With HSE06 hybrid DFT, we obtain for a silver–sodium defect pair (Ag(Zn)–Na(Zn)) in ZnO (charge -1, spin 1/2, about Cs symmetry, nucleus: O with 2 Zn at 1.92 Å, 1 Ag at 2.02 Å and 1 Na at 2.25 Å, 2.02 Å from the atom with the most spin) (remark: sensitive to the k-mesh) an oxygen-17 hyperfine interaction tensor eigenvalue closest to zero of 9.72 MHz, a ¹⁷O A-tensor eigenvalue of intermediate magnitude of 10.4 MHz, a ¹⁷O A-tensor eigenvalue of largest magnitude of -129 MHz and a core-polarisation term of the isotropic ¹⁷O HFCC of 39.6 MHz. Calculations on an aluminum–titanium defect pair (Al(Mg)–Ti(Mg)) in MgO (charge 0, spin 3/2, about C2v symmetry, nucleus: O with 5 Mg at 2.00 to 2.10 Å and 1 Ti at 2.23 Å, 2.23 Å from the atom with the most spin, mean of 2 alike, the lower in isotropic coupling's size of 2 such) with HSE06 hybrid DFT yield an oxygen-17 hyperfine interaction tensor eigenvalue closest to zero of 0.81 MHz, a ¹⁷O A-tensor eigenvalue of intermediate magnitude of -2.81 MHz, a ¹⁷O A-tensor eigenvalue of largest magnitude of -2.97 MHz and a core-polarisation term of the isotropic ¹⁷O HFCC of 0.97 MHz. With HSE06 hybrid DFT, we obtain for a lanthanum–magnesium defect pair (La(Al)–Mg(Al)) in alpha-Al₂O₃ (charge 0, spin 1/2, about C1 symmetry, nucleus: O with 4 Al at 1.86 to 1.99 Å, 2.74 Å from the atom with the most spin) an oxygen-17 hyperfine interaction tensor eigenvalue closest to zero of -0.08 MHz, a ¹⁷O A-tensor eigenvalue of intermediate magnitude of -0.12 MHz, a ¹⁷O A-tensor eigenvalue of largest magnitude of -11.9 MHz and a core-polarisation term of the isotropic ¹⁷O HFCC of 3.06 MHz. Calculations on a niobium–silicon defect pair (Nb(Zr)–Si(Zr)) in monoclinic ZrO₂ (charge -1, spin 1, about C1 symmetry, nucleus: O with 1 Si at 1.69 Å, 1 Zr at 2.16 Å and 1 Nb at 2.26 Å, 2.26 Å from the atom with the most spin) with HSE06 hybrid DFT yield an oxygen-17 hyperfine interaction tensor eigenvalue closest to zero of -1.65 MHz, a ¹⁷O A-tensor eigenvalue of intermediate magnitude of 3.31 MHz, a ¹⁷O A-tensor eigenvalue of largest magnitude of 4.18 MHz and a core-polarisation term of the isotropic ¹⁷O HFCC of 0.52 MHz. With HSE06 hybrid DFT, we obtain for a nitrogen–yttrium defect pair (N(O)–Y(Hf)) in zircon-type HfSiO₄ (charge 0, spin 1, about Cs symmetry, nucleus: O with 1 Si at 1.60 Å and 2 Hf at 2.12 to 2.27 Å, 2.7 Å from the atom with the most spin, mean of 2 alike) an oxygen-17 hyperfine interaction tensor eigenvalue closest to zero of 0.83 MHz, a ¹⁷O A-tensor eigenvalue of intermediate magnitude of 1.27 MHz, a ¹⁷O A-tensor eigenvalue of largest magnitude of -7.85 MHz and a core-polarisation term of the isotropic ¹⁷O HFCC of 2.38 MHz. Calculations on an aluminum–titanium defect pair (Al(Zr)–Ti(Hf)) in ordered Hf₀.₅Zr₀.₅O₂ (Pc) (polar orthorhombic phase, Hf and Zr in alternate (001) planes, charge -2, spin 1/2, about C1 symmetry, nucleus: O with 1 Al at 1.91 Å, 1 Hf at 2.06 Å and 1 Zr at 2.18 Å, 2.79 Å from the atom with the most spin) with HSE06 hybrid DFT yield an oxygen-17 hyperfine interaction tensor eigenvalue closest to zero of -2.15 MHz, a ¹⁷O A-tensor eigenvalue of intermediate magnitude of -2.20 MHz, a ¹⁷O A-tensor eigenvalue of largest magnitude of -4.70 MHz and a core-polarisation term of the isotropic ¹⁷O HFCC of 0.28 MHz. With HSE06 hybrid DFT, we obtain for a gallium–gallium defect pair (Ga(Ti)–Ga(Ti)) in rutile TiO₂ (P4₂/mnm) (charge -1, spin 1/2, about C2 symmetry, nucleus: O with 2 Ga at 2.04 Å and 1 Ti at 2.16 Å, with the most spin) (remark: this charge is never the stable one) an oxygen-17 hyperfine interaction tensor eigenvalue closest to zero of 78.6 MHz, a ¹⁷O A-tensor eigenvalue of intermediate magnitude of 79.2 MHz, a ¹⁷O A-tensor eigenvalue of largest magnitude of -319 MHz and a core-polarisation term of the isotropic ¹⁷O HFCC of 114 MHz. With HSE06 hybrid DFT, we obtain for a gallium–copper defect pair (Ga(Si)–Cuᵢ) in quartz (SiO₂) (P3₂21) (charge -1, spin 1/2, about C1 symmetry, nucleus: O with 2 Si at 1.61 to 1.69 Å, 2.77 Å from the atom with the most spin) (remark: this charge is never the stable one) an oxygen-17 hyperfine interaction tensor eigenvalue closest to zero of -76.0 MHz, a ¹⁷O A-tensor eigenvalue of intermediate magnitude of -77.0 MHz, a ¹⁷O A-tensor eigenvalue of largest magnitude of -131 MHz and a core-polarisation term of the isotropic ¹⁷O HFCC of 13.7 MHz. Calculations on a niobium–silicon defect pair (Nb(Hf)–Si(Hf)) in monoclinic HfO₂ (P2₁/c) (charge -2, spin 1/2, about C1 symmetry, nucleus: O with 3 Hf at 2.07 to 2.13 Å, 3.94 Å from the atom with the most spin) with HSE06 hybrid DFT (remark: may be spin-contaminated) yield an oxygen-17 hyperfine interaction tensor eigenvalue closest to zero of 37.0 MHz, a ¹⁷O A-tensor eigenvalue of intermediate magnitude of 37.6 MHz, a ¹⁷O A-tensor eigenvalue of largest magnitude of 50.6 MHz and a core-polarisation term of the isotropic ¹⁷O HFCC of -2.63 MHz. With HSE06 hybrid DFT, we obtain for an iron–lithium defect pair (Fe(Ga)–Li(Ga)) in monoclinic Ga₂O₃ (charge -1, spin 2, on the Ga site with 4 O at a mean 1.84 Å and the Ga site with 6 O at a mean 2.00 Å, about C1 symmetry, nucleus: O with 2 Ga at 1.86 to 1.94 Å and 1 Fe at 1.95 Å, 1.95 Å from the atom with the most spin) an oxygen-17 hyperfine interaction tensor eigenvalue closest to zero of -11.3 MHz, a ¹⁷O A-tensor eigenvalue of intermediate magnitude of -16.3 MHz, a ¹⁷O A-tensor eigenvalue of largest magnitude of -22.7 MHz and a core-polarisation term of the isotropic ¹⁷O HFCC of 4.63 MHz. With HSE06 hybrid DFT, we obtain for a germanium–vacancy defect pair (Ge(Y)–Vac(O)) in cubic Y₂O₃ (charge 0, spin 1/2, on the Y site with 6 O at a mean 2.28 Å, about C1 symmetry, nucleus: O with 4 Y at 2.21 to 2.35 Å, 3.86 Å from the atom with the most spin) (remark: this charge is never the stable one) an oxygen-17 hyperfine interaction tensor eigenvalue closest to zero of -8.42 MHz, a ¹⁷O A-tensor eigenvalue of intermediate magnitude of -9.09 MHz, a ¹⁷O A-tensor eigenvalue of largest magnitude of -16.9 MHz and a core-polarisation term of the isotropic ¹⁷O HFCC of 1.78 MHz.